Computed values

compound, system, theory, remark, result
polar orthorhombic (Pca21) HfO2 with Cd on 9.38% of the cation sites and compensating vacancies on 4.69% of the O sites, "stress-free, one quasi-random Hf29Cd3O61 cell, lowest unconstrained path found for polarization reversal in 32 formula units", r²SCAN+rVV10, not checked against measurements; the saddle is unconfirmed, polarization reversal barrier 45.7 meV per formula unit
Pca2₁ ZrO2 with 6.25% Ce on the cation sites, "(111) film at -2% biaxial strain, one quasi-random Zr30Ce2O64 cell, lowest unconstrained path found for polarization reversal in 32 formula units", PBEsol, not checked against measurements, polarization reversal barrier 14.6 meV per formula unit
polar orthorhombic (Pca21) ZrO2 with Sc on 3.12% of the cation sites and Nb on 3.12% of the cation sites, "stress-free, one quasi-random Zr30ScNbO64 cell, uniform polarization reversal with oxygen crossing the cation planes, through Pbcm", HSE06 on r²SCAN+rVV10 geometries, not checked against measurements, polarization reversal barrier 161.6 meV per formula unit
polar orthorhombic (Pca21) ZrO2 with Ge on 6.25% of the cation sites and uncompensated vacancies on 1.56% of the O sites, "stress-free, one quasi-random Zr30Ge2O63 cell, uniform polarization reversal with the polar and spacer layers swapping roles", LDA, not checked against measurements, polarization reversal barrier 30.8 meV per formula unit; end-point energy difference of the switching path (final minus initial) at fixed dopant arrangement 21.1 meV per formula unit; switched charge density along c divided by two (Ps) 47.6 μC/cm2